Simulation summary

Crystal, Symmetry, System, Theory, Remark, Result
ErCoMnSi2, I-4m2, -, SevenNet-0 (machine-learned potential), not the ground state, E_form -0.74 eV per atom
GeSi7, Amm2, -0.5% uniaxial strain along [001], r2SCAN, -, calculated bandgap energy 0.67 eV
Cd5S3Se2, Cm, "+3% biaxial strain in the (001) plane, other dimensions held", PET-OMAD-S (machine-learned potential), -, E_strained − E_unstrained 16.83 meV per atom; ⟨σ∥⟩ (tension positive) 3.260 GPa
Ga₂AlSb₃, Imm2, -, PBE, -, VRH shear modulus G 29.20 GPa; isotropic Young's modulus in the Voigt–Reuss–Hill (VRH) scheme 72.40 GPa